First-principles data

| compound | symmetry | system | functional | remark | result |
|---|---|---|---|---|---|
| tetragonal CrZrN$_{2}$ | P4/mmm | - | MS2 | doubtful: it includes the strain energy of another functional's geometry | E$_{form}$ -1.2 eV atom⁻¹ |
| ZrSnSSe$_{3}$ | - | 2D form, +2.4% uniaxial strain along the shortest lattice vector | MACE-MPA-0 (machine-learned potential) | - | strain-induced change in total energy 3.907 meV/atom; uniaxial stress (tension positive) 1.198 N/m |